Formula; Symmetry; Case; Theory; Remark; Compression modulus [GPa]
monoclinic PtSn2S4Se2; C2/m; -; rVV10; -; 39
rhombohedral RhRb2CsF6; R-3; -; LDA; -; 38
trigonal Mo3TiS6Te2; P3m1; -; r2SCAN+D3(BJ); -; 53
L12 Cu3Pt; -; -; r2SCAN; -; 191
monoclinic molybdenum diarsenide; C2/m; relaxed from C2; r2SCAN; -; 150
Lu5In; P4/mmm; -; PBEsol; -; 53
rhombohedral ordered ZrAs0.5P0.5; R3m; -; PBEsol; -; 138
Ba2FeInO6; Fm-3m; -; PBEsol; not the ground state; 149
trigonal Cd3ZnSTe3; P3m1; -; LDA; -; 48
tetragonal AgBGeO4; I-4; -; MACE-MPA-0+D3(BJ) (machine-learned potential); -; 115
monoclinic Tl2CsRbBrCl3; Pm; -; PET-OMAD-S (machine-learned potential); -; 18
rhombohedral AgCu3YMg; R3m; -; PET-OMAD-S (machine-learned potential); -; 94
orthorhombic PtRu4Ti3; Pmmm; -; MACE-MPA-0 (machine-learned potential); doubtful: the cell is unstable against strain in DFT; 242
Li2InAlS2Se2; C2; -; PET-OMat-S (machine-learned potential); -; 37
tetragonal AgCs2F5; P4/mmm; -; PBEsol; doubtful: it relaxed to a cell whose proportions differ from the given one's by over 8%; 19
trigonal Ti2Zr3HfN6; P-3m1; -; PBEsol; -; 275
In2SnTe; I-42d; -; PBEsol; -; 36
NbB; Pnma; -; r2SCAN; -; 273
monoclinic BiLaCa2O6; C2/m; -; MACE-MPA-0 (machine-learned potential); -; 110
trigonal Sn3Ti2S10; P-3m1; -; HSE06+D3(BJ); -; 46
tetragonal Al6CuCa; P4/mmm; -; MACE-MPA-0 (machine-learned potential); -; 70
half-Heusler IrNbGe; -; -; LDA; -; 217
trigonal GaMoHfC; P-3m1; -; PBEsol; -; 177
tetragonal AuNaRb2O; P4/mmm; -; PBEsol; -; 22